According to MS0, a neutral Zn vacancy in LaScZn4 in F-43m (24-atom cell, from the pure elements) (remark: doubtful: it includes the strain energy of another functional's geometry) has a formation energy E_f of 1.51 eV.
At the PET-OMAD-S (machine-learned potential) level, a neutral Hg vacancy (VHg) (site 2 of 4) in ordered Hg0.8Zn0.2Se0.4Te0.6 in Cm (30-atom cell, chemical potentials of the pure elements) shows a formation energy E_f of 1.06 eV.
At the DFT (r2SCAN) level, a neutral Bi vacancy (6-fold site) in Bi4As3 in R-3m (28-atom cell, Bi-rich) shows a formation energy E_f of 0.14 eV.
According to PET-MAD-S 1.6 (machine-learned potential), a neutral Pt vacancy (VPt) (site 2 of 3) in Pt5AgZn6 in Cmmm (36-atom cell, chemical potentials of the pure elements) has a formation energy E_f of 1.47 eV.
According to r2SCAN+SOC, a neutral Zn antisite on the Au site (ZnAu) in Au4Zn3In in P4/mmm (32-atom cell, chemical potentials of the pure elements) (remark: doubtful: it includes the strain energy of another functional's geometry) has a formation energy E_f of 0.33 eV.
At the SevenNet-l3i5 (machine-learned potential) level, neutral O at an interstitial site (O(i)) in HfTa3C2 in P6_3/mmc (48-atom cell, chemical potentials of the pure elements) shows a formation energy E_f of -3.78 eV.
At the DFT (PBEsol) level, a neutral Fe antisite on the Ta site (FeTa) in TaFe in Pm-3m (32-atom supercell, Ta-rich conditions) shows a formation energy E_f of 0.91 eV.
According to DFT (PBEsol), a neutral In vacancy (site 1 of 3) in In5GaSb6 in P2 (24-atom cell, from the pure elements) has a formation energy E_f of 2.24 eV.
At the r2SCAN+SOC level, a neutral Kr interstitial in RbAu3Si in R3 (35-atom cell, from the pure elements) (remark: doubtful: it includes the strain energy of another functional's geometry) shows a formation energy E_f of 2.97 eV.
At the BEEF-vdW level, a neutral In antisite on the Sc site (InSc) in MgSc2InN in P4/mmm (30-atom cell, chemical potentials of the pure elements) (remark: doubtful: it includes the strain energy of another functional's geometry) shows a formation energy E_f of 2.96 eV.
At the DFT (r2SCAN) level, a neutral Cu interstitial (Cu(i)) in cuprous hexafluoroantimonate in Fm-3m (32-atom cell, chemical potentials of the pure elements) shows a formation energy E_f of 2.25 eV.
At the DFT (r2SCAN) level, a neutral In vacancy (VIn) (site 5 of 7) in ordered In0.875Ga0.125As0.125Sb0.875 in P1 (48-atom cell, chemical potentials of the pure elements) (remark: doubtful: it includes the strain energy of another functional's geometry) shows a formation energy E_f of 3.23 eV.
According to DFT-LDA, a neutral Ni-on-Ge antisite in NiIn2GeO6 in R3 (40-atom cell, from the pure elements) (remark: doubtful: it includes the strain energy of another functional's geometry) has a formation energy E_f of 2.96 eV.
At the DFT (r2SCAN) level, a neutral Mg antisite on the Rh site (MgRh) in Mg3Rh2NiIn3 in P-62m (27-atom cell, chemical potentials of the pure elements) shows a formation energy E_f of 1.10 eV.
According to r2SCAN+SOC, a neutral Y vacancy (14-fold site) in Y6NiIn2 in P-62m (27-atom cell, from the pure elements) (remark: doubtful: it includes the strain energy of another functional's geometry) has a formation energy E_f of 2.09 eV.
According to DFT (r2SCAN), a neutral P vacancy (VP) (site 3 of 4) in ordered AlP0.5As0.5 in P1 (32-atom cell, chemical potentials of the pure elements) has a formation energy E_f of 4.51 eV.
At the DFT (r2SCAN) level, a neutral Ag vacancy (VAg) in RbKAgP in Amm2 (32-atom cell, chemical potentials of the pure elements) shows a formation energy E_f of 1.59 eV.
At the r2SCAN+SOC level, a neutral Zn antisite on the Pt site (ZnPt) (3-fold site) in Sr3Pt4Zn4 in Immm (33-atom cell, chemical potentials of the pure elements) (remark: doubtful: it includes the strain energy of another functional's geometry) shows a formation energy E_f of 0.93 eV.
According to r2SCAN+D3(BJ), a neutral Sn-on-Bi antisite in PbBi2SnO6 in R-3 (40-atom cell, from the pure elements) (remark: doubtful: it includes the strain energy of another functional's geometry) has a formation energy E_f of 0.21 eV.
According to DFT (r2SCAN), a neutral Nb vacancy in Nb2AuC in R-3m (28-atom cell, from the pure elements) has a formation energy E_f of 3.45 eV.
According to DFT (r2SCAN), a neutral Se vacancy (VSe) (next to 3 Cd and 3 Pb) in Pb2CdSnSe4 in R-3m (32-atom cell, chemical potentials of the pure elements) has a formation energy E_f of 2.63 eV.
At the vdW-DF-C09 level, a neutral Cu vacancy (VCu) in PtCuTe4 in P2/m (48-atom cell, chemical potentials of the pure elements) (remark: doubtful: it includes the strain energy of another functional's geometry) shows a formation energy E_f of 0.58 eV.
According to DFT (PBEsol), neutral He at an interstitial site (He(i)) in Pd9Ag2Sn in P4/mmm (24-atom cell, chemical potentials of the pure elements) has a formation energy E_f of 3.43 eV.
At the OFR2 level, a neutral Rh antisite on the La site (RhLa) in La2Rh3Au in R-3m (24-atom cell, chemical potentials of the pure elements) (remark: doubtful: it includes the strain energy of another functional's geometry) shows a formation energy E_f of 2.27 eV.